Calculated properties

We ran r2SCAN+D4 on N2S3O2·H2O [Cm, No. 8] and found that its mass density is 2.05 g/cm3 and its decomposition energy (negative if stable) is 290 meV per atom.
We ran r2SCAN+U on Co2NiLu3O9 [P2_12_12_1, No. 19] and found that its mass density is 9.14 g/cm3 and its decomposition energy (negative if stable) is 18 meV per atom.
When Mn2SO6H2 [C2/c, No. 15] is calculated with r2SCAN+U+rVV10, the mass density is 3.44 g/cm3 and the decomposition energy (negative if stable) is -14 meV per atom.
We ran optB86b-vdW on HoYSc2O6 [Amm2] and found that its mass density is 6.18 g/cm3.
When SnHgTl2Se4 [I-42m, No. 121] is calculated with r2SCAN+rVV10, the mass density is 7.76 g/cm3 and the energy of cohesion is 2.90 eV/atom. In experiments on SnHgTl2Se4 (I-42m), the density is 7.7871 g/cm³ (tetragonal, X-ray density).
When NbHf3Te2 [P4mm, No. 99] is calculated with r2SCAN+D4, the mass density is 10.15 g/cm3, the decomposition energy (negative if stable) is 46 meV per atom and the electronic density of states at the Fermi level N(EF) is 1.03 per eV per atom.
When Mo3S2Cl6 [Cm, No. 8] is calculated with PBEsol, the mass density is 3.84 g/cm3.
We ran PBE on lithium tetrathiophosphate [I-43m, No. 217] and found that its mass density is 2.08 g/cm3, its decomposition energy (negative if stable) is 75 meV per atom and its energy of cohesion is 3.44 eV/atom.
When NaMnO2 [Pmmn] is calculated with PBE+U, the mass density is 4.02 g/cm3. In experiments on it, the density is 4.2 g/cm³ (β).
When KH4Cl5 [P4/nmm, No. 129] is calculated with r2SCAN+rVV10, the mass density is 1.53 g/cm3 and the energy of cohesion is 2.63 eV/atom.
We ran r2SCAN+rVV10 on K2NiF4-type caesium tetrachlorocadmate [I4/mmm, No. 139] and found that its mass density is 3.74 g/cm3, its decomposition energy (negative if stable) is -2 meV per atom and its energy of cohesion is 3.17 eV/atom.
When OsFe2V [F-43m, No. 216] is calculated with r2SCAN, the mass density is 11.46 g/cm3, the energy of cohesion is 5.66 eV/atom and the electronic density of states at the Fermi level N(EF) is 0.421 per eV per atom.
We ran r2SCAN on MgCuAs [P4/nmm] and found that its mass density is 5.15 g/cm3, its energy of cohesion is 3.14 eV/atom and its electronic density of states at the Fermi level N(EF) is 0.464 per eV per atom.
When Pd2CoCl6 [C2/m, No. 12] is calculated with r2SCAN+U, the mass density is 3.91 g/cm3 and the decomposition energy (negative if stable) is 53 meV per atom.
We ran r2SCAN+U on VReCl6 [R3] and found that its mass density is 3.80 g/cm3 and its decomposition energy (negative if stable) is 18 meV per atom.
When Hg2Cs2I5Br [P1, No. 1] (ISPIN = 1) is calculated with r2SCAN, the mass density is 4.51 g/cm3 and the energy of cohesion is 1.97 eV/atom.
We ran PBE on OsZrP [P-62m, No. 189] (ISPIN = 1) and found that its mass density is 11.16 g/cm3, its energy of cohesion is 6.97 eV/atom and its electronic density of states at the Fermi level N(EF) is 0.70 per eV per atom.
We ran r2SCAN on Co2Sr3N3 [I4/mmm, No. 139] and found that its mass density is 4.87 g/cm3, its energy of cohesion is 4.31 eV/atom and its electronic density of states at the Fermi level N(EF) is 0.322 per eV per atom.
We ran r2SCAN+U on infinite-layer NiLaO2 and found that its mass density is 7.19 g/cm3, its decomposition energy (negative if stable) is 230 meV per atom and its electronic density of states at the Fermi level N(EF) is 0.11 per eV per atom.
When Co3La [R-3m, No. 166] is calculated with PBE, the mass density is 7.35 g/cm3, the decomposition energy (negative if stable) is -5 meV per atom, the energy of cohesion is 4.89 eV/atom and the electronic density of states at the Fermi level N(EF) is 0.96 per eV per atom.
We ran r2SCAN+rVV10 on HgTl3TeO5 [P-1, No. 2] and found that its mass density is 8.88 g/cm3 and its energy of cohesion is 3.32 eV/atom.
When RuNiBaSb2 [P4/nmm, No. 129] is calculated with r2SCAN, the mass density is 7.52 g/cm3, the decomposition energy (negative if stable) is 46 meV per atom, the energy of cohesion is 4.16 eV/atom and the electronic density of states at the Fermi level N(EF) is 0.67 per eV per atom.
When CrCdSe2 [Cm, No. 8] is calculated with r2SCAN, the mass density is 5.55 g/cm3, the energy of cohesion is 3.03 eV/atom and the electronic density of states at the Fermi level N(EF) is 0.035 per eV per atom.
When KCu2H3O2(SeO4)2 [C2/m] is calculated with r2SCAN, the mass density is 3.95 g/cm3, the decomposition energy (negative if stable) is -16 meV per atom and the energy of cohesion is 3.71 eV/atom.
When Lu2CaO4 [Cmcm, No. 63] is calculated with r2SCAN, the mass density is 8.08 g/cm3, the decomposition energy (negative if stable) is 44 meV per atom and the energy of cohesion is 6.79 eV/atom. Experiment gives Lu2CaO4 (CaFe2O4 type, Pnma) a density of 8.09 g/cm³ (single crystal, X-ray diffraction).
We ran r2SCAN+rVV10 on molybdenum(IV) chloride [P2/m, No. 10] and found that its mass density is 3.29 g/cm3, its energy of cohesion is 3.38 eV/atom and its electronic density of states at the Fermi level N(EF) is 0.58 per eV per atom. Experimentally, MoCl4 (phase not stated) has a cohesive energy of 3.37 eV per atom (heats of formation). Experimentally, MoCl4 (α, P-31c) has a density of 3.192 g/cm³.
We ran HSE06 on MgLi2Ge [P6_3mc, No. 186] and found that its mass density is 2.64 g/cm3 and its decomposition energy (negative if stable) is -26 meV per atom.
When Nb2Mn2Ba4O11 [Pm, No. 6] is calculated with r2SCAN+U, the mass density is 5.79 g/cm3 and the decomposition energy (negative if stable) is 87 meV per atom.
We ran r2SCAN+rVV10 on YCCl [C2/m, No. 12] and found that its mass density is 3.82 g/cm3, its decomposition energy (negative if stable) is 17 meV per atom, its energy of cohesion is 6.00 eV/atom and its electronic density of states at the Fermi level N(EF) is 0.24 per eV per atom.
We ran r2SCAN+U on VTlCl3 [P6_3/mmc, No. 194] and found that its mass density is 4.74 g/cm3 and its decomposition energy (negative if stable) is -14 meV per atom.
We ran r2SCAN on rock-salt CaS [Fm-3m] and found that its mass density is 2.59 g/cm3 and its energy of cohesion is 4.98 eV/atom. When it is measured, the density is 2.58 g/cm³ (oldhamite, 298 K) and the cohesive energy is 222 kcal/mol, or 4.81 eV per atom (six-coordinate structure).
When Ni8La [C2/m, No. 12] is calculated with r2SCAN, the mass density is 8.55 g/cm3, the decomposition energy (negative if stable) is 108 meV per atom, the energy of cohesion is 4.62 eV/atom and the electronic density of states at the Fermi level N(EF) is 0.97 per eV per atom.